Relaxed structures from a DFT study of an O vacancy near the interface of amorphous HfO2 on monolayer WSe2

They can include metastable forms and reference structures, such as a clean host or a free molecule. Learned potentials proposed many of the starting structures, and made any amorphous part.

A periodic cell (H16Hf100O207Se64W32, charge +2), relaxed in HSE06+D3(BJ):
419
Lattice="13.1978 11.4296 0 -13.1978 11.4296 0 0 0 20.1295" pbc="T T T"
Se -2.876 3.547 1.547
Se -4.544 6.438 1.539
Se 8.656 12.123 1.541
Se 6.971 14.977 1.525
Se 3.648 3.524 1.635
Se 0.387 3.551 1.6
Se -1.241 6.416 1.593
Se 2.02 6.42 1.637
Se 5.27 6.396 1.595
Se -9.564 9.311 1.618
Se -6.196 9.297 1.578
Se -2.882 9.282 1.589
Se 0.391 9.267 1.631
Se 3.633 9.301 1.64
Se 6.986 9.288 1.575
Se 10.303 9.278 1.574
Se -11.186 12.117 1.635
Se -7.89 12.146 1.624
Se -4.539 12.123 1.567
Se -1.246 12.123 1.611
Se 2.015 12.118 1.635
Se 5.303 12.145 1.604
Se 11.953 12.128 1.591
Se -6.227 14.97 1.56
Se -2.88 14.966 1.572
Se 0.382 14.973 1.602
Se 3.638 14.955 1.608
Se -1.25 17.835 1.575
Se 2.011 17.849 1.602
Se 5.281 17.846 1.556
Se -4.568 17.857 1.554
Se 0.383 20.702 1.599
W -1.272 2.6 3.243
W -6.214 5.465 3.157
W -2.909 5.453 3.199
W -7.879 8.343 3.196
W -4.552 8.331 3.213
W 5.32 8.336 3.214
W 8.64 8.332 3.207
W -6.194 11.194 3.228
W -2.91 11.175 3.248
W 7.001 11.198 3.209
W 10.287 11.182 3.225
W -4.551 14.031 3.208
W 8.645 14.038 3.174
W 5.333 14.06 3.228
W -6.218 16.888 3.194
W -2.91 16.886 3.205
W 0.366 16.887 3.247
W 3.652 16.876 3.227
W -1.269 19.736 3.236
W 2.006 2.586 3.283
W 3.65 5.439 3.265
W 0.366 5.452 3.261
W -1.27 8.31 3.264
W 2.03 8.32 3.297
W -12.827 11.164 3.277
W -9.53 11.181 3.288
W 0.382 11.17 3.288
W 3.674 11.185 3.288
W -1.267 14.029 3.259
W 2.013 14.02 3.282
W -7.866 14.052 3.259
W 2.022 19.749 3.263
Se -4.576 6.4 4.822
Se 5.339 6.421 4.835
Se 7.024 15.013 4.818
Se -4.568 17.844 4.836
Se 5.336 17.85 4.798
Se 3.658 3.539 4.917
Se -2.94 3.561 4.862
Se 0.35 3.555 4.918
Se -1.298 6.394 4.904
Se 2.002 6.396 4.915
Se -9.503 9.255 4.908
Se -6.217 9.271 4.858
Se -2.93 9.267 4.903
Se 0.369 9.263 4.942
Se 3.712 9.267 4.921
Se 6.989 9.285 4.855
Se 10.276 9.274 4.88
Se -11.184 12.113 4.944
Se -7.83 12.149 4.912
Se -4.557 12.145 4.887
Se -1.279 12.127 4.917
Se 2.03 12.123 4.947
Se 11.91 12.131 4.906
Se 5.381 12.165 4.893
Se 8.641 12.156 4.859
Se -6.173 15.005 4.851
Se -2.931 15 4.88
Se 0.358 15.001 4.915
Se 3.677 14.989 4.896
Se -1.29 17.837 4.893
Se 2.015 17.834 4.892
Se 0.365 20.68 4.916
H -7.401 6.519 6.985
H 5.916 6.617 7.04
H 2.912 5.679 7.063
O -7.757 14.884 7.231
H 2.809 17.051 7.221
H -4.935 6.922 7.27
O 5.519 14.846 7.284
H -4.673 18.513 7.302
H 0.342 0.386 7.517
H -0.889 11.277 7.469
O 3.577 6.057 7.647
O 1.195 13.683 7.649
O 0.956 2.143 7.748
O 3.517 17.431 7.749
O 0.13 22.315 7.679
O -2.182 2.529 7.814
O -7.071 6.221 7.843
O -2.026 13.705 7.83
O 6.199 6.272 7.896
O -4.963 7.621 7.932
O 8.43 7.738 8.003
O 2.923 9.394 8.025
Hf 6.083 13.121 8.038
Hf -7.228 13.173 8.045
O -10.411 9.447 8.152
O -9.19 12.421 8.236
O 4.162 12.375 8.184
O -0.48 11.033 8.304
O 8.073 12.704 8.433
O -5.266 12.846 8.404
Hf -0.367 14.663 8.407
O -0.032 16.546 8.398
O -0.082 5.112 8.479
O 1.057 7.755 8.502
Hf -0.486 3.23 8.594
O 1.081 19.113 8.558
Hf 5.03 4.685 8.719
Hf 5.076 16.088 8.762
O -2.549 6.275 8.942
O -1.456 8.674 8.941
Hf 1.052 9.735 8.892
O 6.127 11.098 8.912
O -7.177 11.214 8.943
O -1.227 20.064 8.912
Hf 2.565 13.345 8.98
O -2.487 17.817 9.015
Hf 3.062 19.007 9.037
Hf 3.074 7.461 9.059
O -8.178 8.676 9.131
Hf -10.797 13.357 9.058
Hf 0.711 21.114 9.059
O 3.19 3.818 9.154
Hf -3.395 8.046 9.229
Hf 4.226 10.434 9.219
O -3.391 11.198 9.154
O 5.042 8.488 9.265
Hf -9.138 10.554 9.252
Hf -3.232 13.4 9.329
Hf 9.978 13.391 9.321
O 3.29 15.234 9.333
Hf -3.16 19.685 9.329
Hf -6.575 7.475 9.444
Hf -0.498 6.761 9.51
Hf 6.894 7.414 9.494
Hf -0.457 18.156 9.508
O 2.274 11.368 9.557
O -4.351 15.126 9.582
O 8.814 15.092 9.615
O 9.922 11.114 9.702
O 5.867 14.198 9.696
O -7.365 14.349 9.668
O -5.195 9.12 9.782
Hf -5.376 11.2 9.779
O -11.101 11.43 9.777
O 8.151 9.136 9.921
Hf 7.878 11.178 9.902
Hf -1.702 10.559 10.104
O 0.858 14.301 10.104
O -1.784 14.946 10.128
O 4.485 17.845 10.073
O -1.406 1.279 10.228
O 0.853 2.946 10.212
O 4.141 6.077 10.179
O 6.557 16.724 10.201
O -6.675 16.869 10.197
O -1.857 3.6 10.328
O 1.689 6.264 10.534
O 2.392 9.005 10.457
Hf -3.26 5.118 10.575
Hf -3.217 16.562 10.569
O 1.906 17.659 10.6
O 2.334 20.473 10.584
O -4.355 6.966 10.72
O 0.214 10.545 10.667
O -1.765 12.503 10.743
O -4.363 18.387 10.702
O -0.087 21.948 10.909
Hf 2.356 4.356 11.011
O -2.839 9.118 11.04
O -4.772 12.805 10.987
Hf -5.858 14.701 10.983
Hf 7.314 14.728 11.019
O 8.408 12.804 11.084
O 3.082 13.241 11.11
O -10.009 13.543 11.113
Hf 2.259 15.767 11.053
O -0.081 8.047 11.16
O 0.001 19.324 11.198
O -2.656 20.33 11.245
O -1.596 6.079 11.284
O 4.285 10.72 11.316
O -8.908 10.777 11.335
Hf 11.23 11.059 11.307
O -1.578 17.412 11.36
O -6.797 7.832 11.541
O 6.405 7.802 11.574
O -6.099 10.478 11.648
Hf -0.531 13.939 11.612
O 7.084 10.436 11.712
Hf 1.901 11.117 11.681
Hf -0.538 2.616 11.785
Hf -11.45 11.017 11.824
Hf 5.24 6.034 11.901
Hf 5.299 17.49 11.909
Hf 1.748 7.768 12.022
Hf -4.733 8.764 12.033
O -4.343 4.31 12.116
Hf 8.494 8.677 12.106
O -4.369 15.787 12.074
Hf 1.829 19.221 12.108
O -6.871 13.294 12.226
O 6.338 13.308 12.329
O 3.765 16.158 12.275
O 0.896 4.206 12.394
O 3.745 4.707 12.395
O 3.83 7.785 12.439
Hf -8.786 12.721 12.406
Hf 4.446 12.675 12.433
O 0.776 15.624 12.396
O -6.888 15.812 12.517
O 3.886 19.229 12.515
Hf 5.304 9.309 12.618
Hf -7.875 9.375 12.622
O 0.706 12.6 12.598
O 6.321 15.837 12.556
O 0.78 1.227 12.661
Hf -1.426 7.556 12.659
O 11.276 12.633 12.658
Hf -1.405 18.965 12.673
O 9.377 10.542 12.916
O 1.489 9.575 13.001
O -1.71 14.641 12.968
O -3.982 10.541 13.069
Hf -5.539 11.906 13.137
Hf 7.673 11.887 13.141
O 1.446 20.94 13.126
O -1.361 3.646 13.346
O -3.385 7.938 13.383
O -10.214 11.61 13.357
O 2.983 11.638 13.366
O 0.542 7.008 13.482
O -3.367 19.347 13.517
O -1.173 9.385 13.626
O 5.594 11.239 13.603
O -7.571 11.279 13.607
O 0.549 18.61 13.64
O 7.148 8.834 13.739
O -6.038 8.856 13.675
O -1.203 20.824 13.704
O 8.613 13.603 13.783
O -4.624 13.67 13.753
O 3.67 13.962 13.872
Hf -5.397 15.643 13.901
Hf 7.878 15.57 13.937
O -9.484 13.897 13.988
O -1.668 6.126 14.135
O 5.237 6.279 14.073
O 5.244 17.699 14.111
Hf -2.613 2.324 14.221
Hf 0.106 4.992 14.18
O -5.217 6.142 14.191
O -1.59 17.454 14.164
O -5.197 17.614 14.167
Hf 0.461 16.604 14.284
Hf 1.866 13.038 14.404
Hf -2.731 13.935 14.373
Hf 4.349 15.773 14.395
Hf 4.288 4.333 14.461
Hf -11.312 12.928 14.48
O 2.596 17.011 14.516
O -8.328 9.015 14.642
O 4.764 8.959 14.637
O 2.677 5.545 14.65
Hf -2.83 9.972 14.664
Hf 0.489 9.574 14.824
Hf 10.338 9.903 14.781
O -2.373 12.028 14.819
O 0.585 14.552 14.797
O 0.695 3.101 14.886
O 6.239 15.177 15.029
O -3.578 4.167 15.099
Hf -3.397 6.43 15.112
O 7.643 11.364 15.127
O 10.445 11.938 15.143
O -6.951 15.276 15.122
Hf -3.342 17.834 15.148
Hf 0.421 20.711 15.094
Hf 6.633 7.467 15.158
Hf -6.462 7.559 15.161
O -5.568 11.541 15.167
O -3.653 15.643 15.178
Hf 3.596 18.733 15.245
Hf 3.434 7.266 15.273
O -11.968 11.211 15.438
O 1.282 11.326 15.361
Hf 5.603 10.696 15.563
Hf -7.571 10.785 15.584
O 1.861 8.481 15.753
O 2.258 20.089 15.757
O -2.931 8.289 15.855
O -1.085 10.17 16.036
O -3.018 19.671 16
O -1.724 2.532 16.103
O -1.215 21.56 16.115
O -0.088 5.151 16.246
O -1.721 14.089 16.156
O 0.157 16.569 16.236
O 5.119 7.032 16.428
O -7.922 7.196 16.442
O 2.262 13.538 16.424
O 4.196 15.366 16.425
O 2.278 2.039 16.494
O -5.08 6.976 16.499
O -5.235 18.179 16.531
O 4.2 3.963 16.56
O 6.601 9.31 16.649
O -6.506 9.429 16.614
O 0.018 19.245 16.643
O -3.46 10.678 16.734
O 6.026 12.486 16.674
O 3.971 11.046 16.79
O -9.177 11.084 16.837
O -7.156 12.586 16.761
Hf 0.186 3.156 16.938
Hf -1.746 11.984 16.918
O 8.091 14.219 16.875
O -2.942 5.693 16.978
O 9.54 10.568 16.99
Hf 8.219 12.139 16.992
O -5.088 14.283 17.034
Hf 0.235 14.625 16.956
Hf 6.166 14.788 17.042
O -2.779 17.18 16.998
O 3.076 17.969 17.025
O 2.84 6.609 17.1
Hf 11.396 11.916 17.055
Hf -4.939 12.187 17.064
Hf -7.041 14.78 17.123
Hf -3.17 3.617 17.246
O -0.508 7.889 17.211
Hf -11.273 11.521 17.405
Hf 1.939 11.567 17.373
Hf -3.076 15.175 17.367
O 0.089 12.578 17.531
O 0.052 1.109 17.583
Hf -2.302 8.931 17.675
Hf 1.815 19.38 17.817
Hf 1.512 7.947 17.896
O -3.193 13.012 17.883
O 9.921 12.993 17.917
O 6.372 16.474 17.949
Hf -0.732 17.607 17.852
Hf -2.702 20.342 17.901
Hf -0.93 5.992 18.022
Hf 3.208 14.562 18.05
Hf 3.159 3.072 18.102
O -6.873 16.542 18.133
O -1.376 3.965 18.211
O 1.37 9.929 18.25
O -1.251 15.535 18.213
Hf 4.907 17.855 18.235
Hf 4.575 6.439 18.258
O 1.438 21.305 18.286
O 1.354 3.682 18.414
Hf -4.494 6.678 18.36
Hf 5.008 11.925 18.423
O 1.415 15.109 18.44
Hf -5.269 17.83 18.424
O -4.255 8.75 18.536
Hf -8.17 11.924 18.488
Hf -6.196 9.378 18.598
Hf 6.885 9.403 18.643
O -1.532 10.604 18.629
O -5.856 11.438 18.629
O 7.251 11.418 18.597
O 5.176 13.978 18.631
O 8.7 8.352 18.717
O 11.515 10.54 18.734
O 3.063 12.561 18.747
O -8.041 14.005 18.714
O -2.446 7.177 18.823
O -10.127 12.522 18.809
O -1.845 18.915 18.841
O -4.199 4.62 18.882
O -6.485 7.4 18.928
H -0.595 10.537 18.867
O 0.871 18.05 18.889
O 0.697 6.532 19.007
O 6.275 7.469 18.971
O 3.446 8.016 19.011
O -4.213 16.09 18.966
O 3.706 19.435 18.961
H -0.782 21.805 19.043
O 3.665 16.395 19.092
O 3.494 4.94 19.167
H -9.063 8.86 19.203
H 3.915 8.851 19.234
O -7.976 10.094 19.224
O 5.109 10.087 19.196
H 2.771 16.758 19.212
H 2.566 5.223 19.272
H 8.335 15.594 19.407
H -4.663 15.493 19.575

A periodic cell (H16Hf100O207Se64W32, charge +1, net moment 1 μB), relaxed in HSE06+D3(BJ):
419
Lattice="13.1978 11.4296 0 -13.1978 11.4296 0 0 0 20.1295" pbc="T T T"
Se -4.521 6.4 1.537
Se 7.006 14.942 1.546
Se -2.845 3.509 1.558
Se 0.42 3.515 1.597
Se 3.684 3.497 1.621
Se -1.203 6.367 1.587
Se 2.056 6.385 1.62
Se 5.319 6.377 1.581
Se 0.424 9.239 1.6
Se -9.526 9.28 1.616
Se -6.166 9.268 1.564
Se -2.853 9.253 1.57
Se 3.678 9.277 1.623
Se 7.033 9.263 1.575
Se 10.343 9.25 1.583
Se -11.152 12.086 1.629
Se -7.854 12.122 1.61
Se -4.507 12.1 1.557
Se -1.213 12.096 1.593
Se 2.049 12.084 1.627
Se 5.345 12.117 1.612
Se 8.69 12.093 1.556
Se 11.984 12.095 1.596
Se -6.189 14.946 1.558
Se -2.848 14.944 1.571
Se 0.417 14.948 1.598
Se 3.681 14.924 1.615
Se -4.521 17.828 1.555
Se -1.206 17.797 1.602
Se 2.049 17.816 1.619
Se 5.314 17.807 1.568
Se 0.418 20.669 1.606
W -1.233 2.569 3.248
W -6.18 5.433 3.174
W -2.875 5.423 3.198
W 3.691 5.414 3.248
W -7.842 8.312 3.192
W -4.519 8.301 3.198
W -1.231 8.276 3.234
W 5.358 8.312 3.206
W 8.678 8.301 3.213
W -2.875 11.149 3.232
W -6.162 11.167 3.216
W 7.036 11.166 3.222
W 10.324 11.151 3.238
W -7.83 14.024 3.249
W -4.517 14.004 3.205
W -1.232 13.996 3.249
W 5.367 14.025 3.243
W 8.681 14.005 3.194
W 3.691 16.844 3.239
W -6.179 16.863 3.191
W -2.875 16.853 3.217
W -1.23 19.707 3.247
W 2.045 2.558 3.276
W 0.406 5.417 3.255
W 2.063 8.293 3.267
W -12.79 11.135 3.278
W 0.409 11.133 3.273
W -9.49 11.155 3.278
W 3.708 11.154 3.281
W 2.045 13.986 3.272
W 0.405 16.848 3.261
W 2.061 19.725 3.267
Se -4.536 6.381 4.824
Se 5.371 6.396 4.824
Se -6.177 9.246 4.847
Se -6.144 14.976 4.85
Se 7.055 14.981 4.838
Se -4.536 17.812 4.843
Se 5.373 17.826 4.81
Se -2.897 3.537 4.87
Se 0.394 3.526 4.917
Se 3.699 3.518 4.905
Se -1.257 6.372 4.892
Se 2.043 6.377 4.896
Se -9.459 9.233 4.9
Se -2.886 9.236 4.88
Se 0.401 9.221 4.915
Se 3.734 9.233 4.909
Se 10.313 9.241 4.891
Se 7.021 9.25 4.86
Se -11.142 12.086 4.938
Se -7.794 12.121 4.904
Se -4.522 12.112 4.876
Se -1.247 12.095 4.908
Se 2.054 12.086 4.935
Se 5.404 12.128 4.904
Se 8.676 12.121 4.876
Se 11.952 12.102 4.913
Se 3.699 14.95 4.898
Se -2.892 14.958 4.883
Se 0.396 14.954 4.917
Se -1.252 17.803 4.905
Se 2.048 17.808 4.893
Se 0.406 20.655 4.924
H 2.907 5.651 7.029
H -7.323 6.593 7.014
H 5.859 6.601 7.034
H 2.931 17.101 6.995
H -4.744 7.061 7.245
O -7.728 14.845 7.308
O 5.443 14.851 7.284
H -4.726 18.489 7.311
H 0.348 11.786 7.455
H 0.34 0.32 7.553
O 0.146 10.856 7.617
O 3.528 5.989 7.681
O 3.528 17.419 7.679
O 0.083 22.262 7.717
O 0.947 2.102 7.797
O 0.996 13.593 7.752
O -2.203 2.507 7.866
O -7.057 6.275 7.886
O 6.14 6.279 7.9
O -4.819 7.726 7.938
O 8.379 7.731 7.996
O -10.079 9.318 7.97
O 2.913 9.368 8.042
Hf -7.198 13.138 8.134
Hf 5.979 13.142 8.095
O -2.041 13.611 8.151
O -9.145 12.395 8.287
O 4.041 12.392 8.262
O -0.121 16.568 8.393
O -0.086 5.058 8.497
O 1.026 7.702 8.476
O -5.207 12.76 8.52
O 7.984 12.762 8.464
O 1.039 19.193 8.504
Hf -0.499 3.186 8.647
Hf -0.435 14.684 8.602
Hf 4.987 4.689 8.746
Hf 4.983 16.121 8.734
O -1.299 8.66 8.868
Hf 3.019 19.006 8.949
O -1.316 20.09 8.899
O -2.524 6.375 9.004
Hf 2.999 7.549 8.979
Hf 0.652 9.68 9.047
O -7.156 11.129 8.974
O 6.031 11.144 8.954
O -2.537 17.822 9.034
Hf -10.785 13.302 9.075
Hf 2.419 13.306 9.058
Hf -3.216 8.22 9.243
Hf -9.103 10.447 9.249
Hf 4.08 10.449 9.247
Hf 0.55 21.112 9.188
O 3.212 3.742 9.284
O 5.036 8.522 9.27
O 3.212 15.161 9.272
Hf -3.227 19.684 9.324
O -8.124 8.49 9.382
Hf 9.922 13.434 9.374
Hf -0.469 6.731 9.518
Hf -6.363 7.458 9.461
Hf 6.807 7.48 9.471
Hf -0.464 18.177 9.515
O 8.769 15.167 9.621
O -11.122 11.329 9.657
O 2.08 11.345 9.651
Hf -3.21 13.404 9.675
O -7.384 14.307 9.748
O 5.819 14.302 9.715
O -4.36 15.143 9.686
O -5.081 9.166 9.84
O -3.252 11.175 9.818
O 9.868 11.216 9.776
O 8.092 9.182 9.871
Hf -5.36 11.197 9.878
Hf 7.81 11.22 9.899
O 4.026 6.102 10.188
O 0.802 14.37 10.243
O -6.752 16.888 10.189
O 6.398 16.904 10.181
O 3.954 17.476 10.209
O -1.492 1.367 10.348
O 0.85 2.943 10.273
O -1.875 3.678 10.351
O 2.332 8.999 10.442
O -1.8 15.054 10.352
O 2.353 20.441 10.422
Hf -3.281 5.178 10.588
O 1.546 6.29 10.599
Hf -3.249 16.642 10.618
O 1.491 17.698 10.608
O -4.46 6.976 10.672
O -4.404 18.443 10.743
O -0.131 10.764 10.771
O -0.098 22.139 10.941
Hf 2.27 4.473 10.997
Hf 7.289 14.749 11.037
Hf -5.917 14.791 11.047
Hf 2.314 15.924 10.984
O -0.109 8.135 11.126
O -4.898 12.859 11.106
O 8.355 12.883 11.1
O -10.145 13.172 11.14
O 2.993 13.195 11.145
O -0.08 19.593 11.11
O -2.772 8.844 11.184
O -2.735 20.415 11.223
O 4.277 10.736 11.339
O -1.624 6.114 11.363
O -8.921 10.729 11.364
Hf 11.17 11.118 11.424
O -2.015 12.807 11.375
O -1.59 17.555 11.374
Hf -2.026 10.804 11.459
O -6.8 7.816 11.606
O 6.349 7.844 11.563
O -6.107 10.47 11.7
O 7.07 10.495 11.71
Hf -11.418 11.287 11.742
Hf 1.7 11.32 11.713
Hf -0.59 2.709 11.852
Hf 5.176 6.083 11.883
Hf 5.171 17.506 11.873
Hf 1.711 7.87 12.017
Hf -0.553 14.299 11.964
Hf 1.736 19.294 12.005
O -4.349 4.353 12.115
Hf -4.794 8.687 12.063
Hf 8.432 8.751 12.096
O -4.331 15.807 12.137
O 6.278 13.35 12.315
O 0.843 4.302 12.422
O 3.725 4.673 12.355
O -6.887 13.405 12.38
O 3.731 16.1 12.373
O 3.8 19.25 12.435
O 3.77 7.829 12.463
Hf -8.763 12.695 12.464
Hf 4.394 12.686 12.452
O 0.915 15.749 12.453
O -6.865 15.929 12.534
O 6.32 15.899 12.515
Hf -1.499 7.641 12.638
Hf -7.926 9.364 12.591
Hf 5.246 9.363 12.604
Hf -1.491 19.147 12.636
O 0.769 1.349 12.715
O 0.637 12.76 12.735
O -3.799 10.67 12.842
O 11.266 12.699 12.793
O 1.393 9.691 12.948
O 9.356 10.677 12.906
O 1.452 21.097 12.999
Hf -5.525 11.981 13.114
Hf 7.635 11.96 13.14
O -1.395 3.734 13.419
O -1.313 9.695 13.38
O -10.216 11.667 13.402
O 2.906 11.679 13.363
O -3.435 8.076 13.512
O -1.38 15.351 13.453
O 0.49 18.667 13.525
O -3.442 19.521 13.53
O -1.286 21.07 13.511
O 0.444 7.249 13.559
O -7.565 11.299 13.606
O 5.569 11.294 13.614
O -6.062 8.927 13.723
O 7.097 8.914 13.706
O -4.572 13.703 13.787
O 8.538 13.697 13.791
Hf -5.344 15.684 13.942
Hf 7.829 15.672 13.922
O 5.185 6.331 14.04
O -9.463 13.964 13.968
O 3.712 13.953 13.97
O -5.214 6.241 14.098
O -5.213 17.683 14.12
O 5.182 17.748 14.051
Hf 0.068 5.109 14.215
O -1.726 6.225 14.16
O -1.678 17.777 14.213
Hf -2.685 2.427 14.284
Hf -2.621 13.95 14.303
Hf 0.127 16.635 14.254
Hf 4.284 4.412 14.442
Hf -11.27 13.076 14.483
Hf 1.893 13.079 14.492
Hf 4.266 15.832 14.45
O 2.637 5.616 14.598
O -8.451 9.026 14.615
O 4.731 9.019 14.63
O 2.621 17.059 14.605
Hf 0.446 9.594 14.761
Hf -2.961 10.004 14.756
Hf 10.275 10.046 14.807
Hf 0.447 21.056 14.785
O 0.721 3.22 14.907
O -2.527 12.043 14.908
O 0.729 14.677 14.912
O -3.615 4.258 15.139
Hf -6.59 7.53 15.091
Hf 6.609 7.534 15.109
O 7.661 11.34 15.113
O -5.433 11.399 15.095
O -6.957 15.343 15.092
O 6.223 15.332 15.079
Hf -3.443 6.473 15.178
O -3.604 15.76 15.153
Hf -3.426 17.96 15.183
Hf 3.416 7.33 15.251
O 10.167 12.1 15.312
Hf 3.416 18.769 15.261
O -11.884 11.327 15.402
O 1.272 11.317 15.391
Hf -7.569 10.745 15.555
Hf 5.61 10.735 15.565
O 1.861 8.57 15.726
O 1.846 19.983 15.744
O -2.989 8.302 15.937
O -1.157 10.169 15.888
O -1.155 21.824 15.86
O -2.983 19.796 15.973
O -1.711 2.588 16.12
O -1.685 14.076 16.12
O -0.12 5.218 16.252
O -0.078 16.685 16.277
O -5.262 6.873 16.43
O -8.07 7.122 16.39
O 5.123 7.073 16.381
O 2.319 2.098 16.493
O 4.211 4.017 16.535
O 7.947 6.884 16.454
O 2.336 13.518 16.482
O 4.215 15.453 16.542
O 6.616 9.326 16.596
O -6.559 9.365 16.595
O 6.054 12.555 16.644
O -7.117 12.533 16.656
O -3.487 10.638 16.838
O -9.183 11.074 16.801
O 4.004 11.062 16.818
Hf 0.195 3.241 16.946
Hf -1.742 11.966 16.929
Hf 8.323 12.173 16.925
O -5.093 14.275 16.924
O 8.118 14.252 16.879
Hf -4.916 12.185 16.98
Hf 0.206 14.699 16.96
O -3.07 5.791 17.118
O 2.871 6.666 17.074
O 9.694 10.566 17.107
Hf 11.406 11.965 17.12
Hf 6.195 14.835 17.07
Hf -7.014 14.857 17.083
O -3.033 17.253 17.124
O 2.883 18.087 17.076
O -0.482 7.909 17.171
O -0.516 19.394 17.196
Hf -3.141 3.684 17.303
Hf -3.141 15.141 17.276
Hf -11.252 11.592 17.407
Hf 1.962 11.582 17.4
O 0.095 12.609 17.513
O 0.093 1.177 17.572
Hf -2.351 8.815 17.794
O -3.201 13.023 17.85
Hf 1.545 7.999 17.866
Hf 1.548 19.423 17.868
Hf -2.405 20.244 17.887
O 9.964 13.067 17.988
O -6.764 16.587 18.035
O 6.454 16.586 18.006
Hf 3.199 3.133 18.096
Hf -0.879 6.077 18.123
Hf 3.212 14.553 18.1
Hf -0.903 17.529 18.129
O -1.351 4.029 18.232
Hf 4.682 6.507 18.224
O -1.351 15.476 18.23
Hf 4.702 17.922 18.217
Hf -5.001 6.442 18.31
O 1.372 9.961 18.293
Hf -5.036 17.867 18.335
O 1.383 21.387 18.3
O 1.396 3.747 18.406
Hf -8.136 11.933 18.419
Hf 5.082 11.939 18.421
O 1.409 15.154 18.43
O -4.374 8.434 18.534
O 7.324 11.438 18.511
O 8.799 8.389 18.62
Hf -6.19 9.392 18.575
Hf 7.012 9.406 18.567
O -1.489 10.542 18.57
O 11.785 10.484 18.649
O -5.842 11.43 18.558
O -7.987 14.011 18.642
O 5.221 14.017 18.65
H -0.555 10.451 18.823
O -10.085 12.56 18.785
O 3.116 12.558 18.784
H -0.46 21.786 18.815
O -6.762 7.468 18.914
O 6.409 7.477 18.913
O 3.542 8.083 18.947
O -4.231 15.987 18.945
O 3.55 19.494 18.948
O -4.239 4.553 18.95
O 0.799 6.584 19.009
O -2.144 7.294 19.038
O 0.792 18.014 19.002
O 3.59 4.997 19.135
O 3.603 16.421 19.133
O -2.147 18.711 19.108
H -9.183 8.895 19.193
H 4.018 8.91 19.189
O -7.976 10.116 19.182
O 5.229 10.116 19.189
H 2.674 5.309 19.259
H 2.689 16.734 19.262
H -4.767 15.424 19.512
H 8.419 15.43 19.523
